Calculated properties

- AgCu2VSe4 (P-42m): r²SCAN rms displacement at 298 K (Ag, c) 0.110 Å, rms displacement at 298 K (Ag, perpendicular to c) 0.167 Å, rms displacement at 298 K (Cu, c) 0.143 Å, rms displacement at 298 K (Cu, perpendicular to c) 0.118 Å, rms displacement at 298 K (V, c) 0.100 Å, rms displacement at 298 K (V, perpendicular to c) 0.091 Å